Computed values

r²SCAN predicts that a Si vacancy near the SiO2/4H-SiC(1-100) interface (site bonded to 3 C + 1 O, 4H-SiC region, 0.2 Å from interface 2) (remark: one site in one model; shallow levels aren't counted; the defect moves or rebonds away from this site; a broken-symmetry spin state) has a favored charge state with the Fermi energy at the 4H-SiC VBM of 2 e and a stable charge state at the CBM of 4H-SiC of -2 e.